{"formula": "low-density a-InGaZnO4 (ρ = 5.53 g/cm³)", "case": "Ga atom (neighbours O at 1.84, 1.86, 1.86 and 1.87 Å; nearest metal In at 3.01 Å; 2.39 Å from the defect) at interstitial H (charge +1; as a hydroxyl; nearest metals Ga at 2.4 Å, Ga at 2.5 Å, In at 2.7 Å, Ga at 2.8 Å and In at 3.5 Å)", "xc": "HSE06 on r²SCAN geometries", "remark": "such values missed their lab check; a learned potential made the glass", "⁷¹Ga NMR quadrupolar coupling parameter C_Q [MHz]": -17.4, "asymmetry parameter η of the electric field gradient tensor": 0.69}